compound & space group & method & result & experiment \\
\hline
Hf5Sn2S12 & C2/m, monoclinic & DFT (PBE) & E_f -1.31 eV per atom & - \\
Cs2NaTlF6 & Fm-3m, cubic & r2SCAN+rVV10 & mean atomic volume 17.7 Å3/atom & - \\
NiFeO(AsO4) & Pnma, orthorhombic & r2SCAN+U & mean atomic volume 11.6 Å3/atom & - \\
brownmillerite Sr2Co2O5 & Ima2, orthorhombic & r2SCAN+U & μ_0M_s 0.16 T; Fermi-level spin polarization magnitude 77 %; magnetic energy difference ΔE = E_other − E_FM (lowest-energy other order) -25 meV per magnetic atom & - \\
CeSc2Si2H & I4/mmm & r2SCAN meta-GGA & magnetic moment 0.14 Bohr magnetons per atom & - \\
CdCN2 & R-3m & HSE06 hybrid DFT & calculated minimum direct band gap 3.70 eV & - \\
KLuCl4 & P2/c & DFT (PBE) & E_f -2.21 eV per atom & - \\
B36O5 & Cm, monoclinic & HSE06 hybrid DFT & calculated electronic band gap 3.46 eV & - \\
YbI2 & Cmce & DFT (PBE) & magnetic moment 0.00 Bohr magnetons per atom & - \\
HfTa3Te2 & P4mm & r2SCAN+rVV10 & ρ 12.21 g/cm^3; energy above the convex hull of competing phases 112 meV per atom; cohesive energy per atom 6.50 eV per atom; total density of states (TDOS) at E_F 0.52 per eV per atom & - \\
HfTiN2Cl2 & P2_1/m, monoclinic & HSE06 hybrid DFT & calculated electronic band gap 2.46 eV & - \\
CaSiN2 & Ima2 & r2SCANh & calculated electronic band gap 3.38 eV & CaSiN2 (orthorhombic, Pbca): optical gap 4.16 eV (powder, diffuse reflection spectrum) \\